First-principles data

MgO (Fm3̄m), Ag_Mg defect, lowest formation energy configuration for each q by DD-r²SCAN (remark: not checked against measurements) → one third of the trace of the isotropic elastic dipole tensor, Tr(P)/3, in the -1 charge state with the Fermi energy at the valence-band edge (positive if the defect expands the lattice) 13.4 eV
rutile TiO₂ (P4₂/mnm), V_O-Al_Ti associate, charge +2, spin 1/2, about C1 symmetry, nucleus: O with 2 Ti at 1.89 to 2.07 Å and 1 Al at 1.90 Å, 2.57 Å from the atom with the most spin by DD-PBE0 on HSE06 geometries → isotropic ¹⁷O hyperfine constant A_iso -7.25 MHz, anisotropic ¹⁷O hyperfine coupling constant b (A∥ = a + 2b) -8.35 MHz, ¹⁷O CQ -2.04 MHz, Voronoi spin population of the atom 0.048 electrons
the aqueous cleavage of the Si-C bond of Si(OH)2F-CH3 (a cluster model of a low-k organosilicate) by water, 3 further explicit waters, in pure water, direct path with no adduct by PBE0-D3(BJ)/SMD//B3LYP-D4 (remark: this method missed its lab check) → free energy of activation ΔG_act (25 °C, max. rise from reactants or any prior minimum) 178.1 kJ/mol, log10 of the Eyring rate constant per bond (s⁻¹) in pure water at 25 °C -18.4
a-HfO₂ (6.7 OH/nm²), reaction O-H* + Hf(NMe2)4 → O-Hf(NMe2)3* + HNMe2 (Hf(NMe2)4 = tetrakis(dimethylamido)hafnium) at a full inhibitor layer of aniline (bound by aniline + OH* → C6H6N* + H2O; 4.2 per nm²), 1.19 nm² surface unit cell by rev-vdW-DF2//r²SCAN+rVV10 (remark: not checked against measurements; a surface atom is drawn up, over an unknown barrier; one patch of a glass that a learned potential made) → ΔE_rxn (separated reactants → adsorbed products) 0.19 eV, ΔEr for non-interacting reactants going to non-interacting products 0.51 eV
amorphous 3:1:1 indium-gallium-zinc oxide, metal with a share of the trapped electrons at an O vacancy (charge 0) by HSE06 ΔSCF on r²SCAN geometries (remark: not checked against measurements; a learned potential made the glass; some sites may ionize in a larger cell) → ΔEB(Ga 2p) relative to the Ga average in the defect-free film (mean of 6 sites where the atom is Ga) -0.22 eV, Ga 2p binding energy minus its mean value in the defect-free film (minimum over 6 Ga sites) -0.51 eV, highest Ga 2p core-level shift among 6 Ga sites, relative to the mean Ga 2p binding energy of the defect-free film 0.39 eV, 1σ scatter in ΔEB(Ga 2p) over 6 sites where the atom is Ga 0.36 eV
bare amorphous InGaZnO4, etch step (*Cl)(*O)2ZnCl → the surface without it + ZnCl2(g) (ZnCl2 leaving; once the site has reacted with 2 HCl), 1.16 nm² cell by r²SCAN+rVV10 (remark: one patch of a glass that a learned potential made; the saddle covers only part of the step) → ΔZPE‡ 0.00 eV
gaseous Al2(C7H10F6NO2)2(Me)4 (C7H10F6NO2 has SMILES COCCNCC([O-])(C(F)(F)F)C(F)(F)F), from the crystal with space group P21/c, 2 formula units per primitive cell, hypothetical packing copied from the In analogue by rev-vdW-DF2 → permanent electric dipole moment (μ) 2.56 D, lowest harmonic vibrational wavenumber 16 cm-1, mean Al-O bond length 2.001 Å, mean Al-C bond length 1.985 Å, mean Al-N bond length 2.206 Å
amorphous 1:3:6 indium-gallium-zinc oxide, O atom (neighbours Zn at 1.89 Å (which has 4 O), In at 2.03 Å (4 O), In at 2.06 Å (6 O); 3.86 Å from the defect) at an O vacancy (charge +1; the missing O was bonded to 1 In, 1 Ga and 1 Zn; nearest metals In at 2.1 Å, Ga at 2.2 Å, Zn at 2.4 Å, Zn at 3.2 Å and Ga at 3.2 Å) by LAK on r²SCAN geometries (remark: a learned potential made the glass; it may ionize in a larger cell; this form is never the stable one in HSE06) → s-like net spin within the atom's PAW radius 0.004 electrons, p-electron spin moment of the atom within its PAW sphere 0.038 electrons
C on B's site beside C on N's site in free-standing monolayer h-BN by dielectric-dependent range-separated hybrid r²SCAN (remark: such values missed their lab check) → (1+/0) defect level above the top of the valence band 1.16 eV, (+1/0) transition level referenced to vacuum -6.68 eV, (0/1−) defect level above the top of the valence band 7.26 eV, (0/-1) transition level referenced to vacuum -0.58 eV
amorphous 5:1:3 indium-gallium-zinc oxide, O atom (bonded to 1 In, 1 Ga and 2 Zn at 1.80 to 2.22 Å), pristine, quenched model 2 by r²SCAN with semicore states (remark: such values missed their lab check; a learned potential made the glass) → ¹⁷O QCC (C_Q) -2.49 MHz
diamond cubic Si (Fd-3m), interstitial Mg, net spin 0 μB at charge +2 and 1 μB at charge +1 by r²SCAN (remark: depends on the cell's size; such values missed their lab check) → relaxation energy in charge state +2, from the equilibrium geometry of charge state +1 0.00 eV, Huang–Rhys factor in charge state +2, starting from the geometry of charge state +1 0.14, effective phonon energy at charge +2, +2/+1 configuration coordinate 32 meV, relaxation energy in charge state +1, from the equilibrium geometry of charge state +2 0.00 eV, Huang–Rhys factor in charge state +1, starting from the geometry of charge state +2 0.13, effective phonon energy at charge +1, +2/+1 configuration coordinate 31 meV
GaN(0001) with 0.75 ML OH + 0.25 ML H₂O on the surface Ga atoms, aniline adsorbed, 1.05 nm² surface unit cell by transition-state theory on r²SCAN+rVV10 (remark: not checked against measurements; the polar slab has an unscreened field; the slab has a lower form) → molecular desorption activation energy from the local Arrhenius slope at 250 °C 0.64 eV, log10 of the attempt frequency for molecular desorption in s⁻¹ at 250 °C 17.5, log10 of the first-order rate constant for molecular desorption in s⁻¹ at 150 °C 9.8, log10 of the first-order rate constant for molecular desorption in s⁻¹ at 250 °C 11.3, log10 of the first-order rate constant for molecular desorption in s⁻¹ at 350 °C 12.3, log10 of the first-order rate constant for molecular desorption in s⁻¹ at 450 °C 13.0
hydroxylated (1̄11) surface of monoclinic ZrO₂ with 4.5 bridging OH groups per nm², surface Zr atom (bonded to 6 O, and to N of the adsorbate; 1.5 Å below the adsorbate-free surface's top heavy atom) beside reacted Hf(NEtMe)4 (turned into C12H33HfN4 (with H from the slab, on O and Zr)), coverage = 0.75/nm2 by HSE06 ΔSCF on r²SCAN+rVV10 geometries (remark: its lab check passed, but had no case like this; its calibration, in a metal, may not carry over; other products may be lower; less sure for a transition metal in a compound) → Zr 3d5/2 BE (vs. E_vac of the adsorbate-free surface, one-point calibration to experiment) 186.28 eV
OsAl (Pm3̄m) by PBEsol + defect scattering theory (remark: not checked against measurements; spin-orbit coupling would change it; it's magnetic in only some functionals) → ρ0 per at.% excess Os (dilute limit, Os_Al antisites) 6.42 μΩ-cm
amorphous Ga-Zn oxide (Ga:Zn = 1:2), O atom (bonded to 3 Zn; to 4 Zn without the defect; 3.18 Å from the defect) at an O vacancy (charge +2; the missing O was bonded to 2 Ga and 2 Zn; nearest metals Zn at 1.6 Å, Zn at 2.1 Å, Ga at 2.4 Å, Ga at 2.9 Å and Zn at 3.1 Å) by HSE06 on r²SCAN geometries (remark: such values missed their lab check; a learned potential made the glass; includes a lasting rearrangement of the glass) → ¹⁷O QCC (C_Q) 5.28 MHz
Ru(0001) with 1 ML of H in fcc sites, surface Ru atom (bonded to 9 Ru, and to F of the adsorbate; level with the adsorbate-free surface's top heavy atom) beside reacted ClF3 (split into ClF2 (on Ru) and F (on Ru)), coverage = 0.99/nm2 by r²SCAN ΔSCF on r²SCAN+rVV10 geometries (remark: its lab check passed, but had no case like this; other products may be lower) → BE(Ru 3d5/2) relative to the Fermi edge with single-line experimental calibration 280.15 eV, Ru 3d5/2 binding energy shift relative to the substrate peak 0.15 eV, initial-state contribution to the substrate-referenced ruthenium 3d5/2 binding-energy shift 0.23 eV, final-state component of the Ru 3d5/2 CLS (referenced to the substrate line) -0.08 eV
interstitial Cl in a stack of amorphous SiO2 between Mo(110) electrodes with 1.8 more O per nm², 1.9 Å from the electrode's outer plane at interface 1, 8.9×10¹³ per cm² by GGA-PBEsol (remark: one site in one model) → Bader electron transfer from the defect to the electrode -0.50, Bader effective charge of the Cl atom (negative = electrons gained) -0.55 e
elementary step *SiI₂OC(CH₃)(CHC(CH₃)(O)) → *SiIOC(CH₃)(CHC(CH₃)(O)) + *I on the Si termination of RhSi(011) (structure type MnP, cell axes b < a < c) by harmonic transition-state theory on rev-vdW-DF2 (remark: this method missed its lab check on barriers; the barrier may be too low, as DFT didn't follow the whole path) → log10 of the forward rate coefficient in s⁻¹ at 200 °C 8.4, log10 of the forward rate coefficient in s⁻¹ at 300 °C 9.1, log10 of the forward rate coefficient in s⁻¹ at 400 °C 9.6, log₁₀(k_−1/s⁻¹), reverse step, per site with θ = 1 for each reacting adsorbate, T = 300 °C 4.7
β-Si₃N₄(0001) surface with 6.0 NH₂/nm² and 6.0 NH/nm², reaction N-H* + N-HfCl3* → (N)2HfCl2* + HCl (later ligand exchange; following N-H* + HfCl4 → N-HfCl3* + HCl; the grafted Hf is bonded to one N and three NH2 of the surface), surface cell area 1.50 nm² by ωB97M-V//r²SCAN+rVV10 (remark: r2SCAN+rVV10 missed its lab check on barriers) → activation energy barrier (Ea) 1.26 eV, ΔE‡_rev (adsorbed products) 0.07 eV, energetic span of the reaction path, desorption included (largest rise from any state to a later one) 1.56 eV
C (Fd3̄m), substitutional Sn on the C site at a perfect 60° dislocation, Burgers vector 1/2⟨110⟩, line along ⟨110⟩, glide plane (111), core structure: glide set, with a 5/7 ring and its core atoms paired along the line, one defect per 10.1 Å of line by r²SCAN (remark: this method missed its lab check in Si) → defect–dislocation interaction energy, attraction counted as positive, Fermi energy 0.06 eV above the valence band edge 7.87 eV, defect–dislocation interaction energy, attraction counted as positive, Fermi energy 3.38 eV above the valence band edge 8.85 eV
reaction Mo(PhEt)2* + O* → Mo(cyclo[C(CHCH3)CHCHCHCHCH])(PhEt)* + OH* on Mo(321), PhEt: ethylbenzene by harmonic transition-state theory on RPBE//rev-vdW-DF2 (remark: the barrier may be too low, as DFT didn't follow the whole path) → log10 of the forward rate coefficient in s⁻¹ per surface site at 200 °C, for unit coverages of the reactants -4.7, log10 of the forward rate coefficient in s⁻¹ per surface site at 300 °C, for unit coverages of the reactants -1.7, log10 of the forward rate coefficient in s⁻¹ per surface site at 400 °C, for unit coverages of the reactants 0.5
monolayer HfSe₂ on monolayer ZrSe₂ (parallel, AbC AbC stacking), bottom-up stacking notation, uppercase anions, strained into a commensurate 1×1 cell by rev-vdW-DF2 (remark: not checked against measurements) → VBM energy with the top-side vacuum level set to zero -5.646 eV, CBM energy referenced to the top-surface vacuum level -5.322 eV
interstitial H near the interface of GeO2 on Ge(001), 4.2 Å into the Ge from interface 1, bonded to 2 Ge at charge +1, bonded to 1 Ge at charge -1 by HSE (remark: one site in one model; its rebonding leaves an atom further out short of a bond) → total spin moment in charge state -1 0.00 μ_B, H–Ge bond length, the shortest bond of the H atom, in charge state -1 1.616 Å, IAO charge of the H atom, charge state -1 -0.15 e
electron-impact fragmentation of (CH₂SiH₃)₂ gas into the cation SiH₃CH₂CH₂SiH₂⁺ and the atomic anion H⁻, parent molecule: 1,4-disilabutane by CCSD(T)//ωB97X-D3(BJ) (remark: not checked against measurements) → thermochemical threshold at 0 K 9.48 eV